Formula; Symmetry; System; Functional; Remark; Result
CsC; P31m; neutral Cs vacancy (VCs) (site 1 of 2), 36-atom cell; r²SCANh; -; "calculated maximum bandgap in the neighbourhood of the Fermi energy 3.604 eV; total spin moment per cell 1 Bohr magnetons; largest local spin magnetic moment μ_spin 0.056 Bohr magnetons"
CsRbTlBi; -; (010) film, about 9 Å thick (on the ordered crystal's own axes), with K for the outermost Rb; TM; -; calculated VBM–CBM gap 0.0 eV
InAl6Sb7; R3m; Hg replacing In (HgIn), 1 in 4; HSE06; doubtful; "calculated maximum bandgap in the neighbourhood of the Fermi energy 1.064 eV; total spin moment per cell 0.000 Bohr magnetons; largest local spin magnetic moment μ_spin 0.000 Bohr magnetons"
Ir2Ni5Ga; Fmmm; -; SevenNet-l3i5 (machine-learned potential); -; "arithmetic mean of the Voigt and Reuss shear moduli 71.22 GPa; Young's modulus E in the Hill approximation 193.4 GPa; Poisson's ratio (Voigt–Reuss–Hill average) 0.357; polycrystalline longitudinal elastic wave velocity v_l 5.012 km/s; v_t (polycrystal) 2.361 km/s; Debye temperature from elastic wave velocities 344.1 K"